Q: What does HSE06 give for hexagonal Co₁₂Ni₃Pd (P6̄m2, hexagonal) (remark: doubtful: it includes the strain energy of another functional's geometry)?
A: The energy relative to the composition-weighted average of Co₃Ni and Co₃Pd in their P6̄m2 forms is -15.31 meV/atom.

Q: What does HSE06 give for hexagonal Co₁₂NiPd₃ (P6̄m2, hexagonal) (remark: doubtful: it includes the strain energy of another functional's geometry)?
A: The energy relative to the composition-weighted average of Co₃Ni and Co₃Pd in their P6̄m2 forms is -0.378 meV/atom.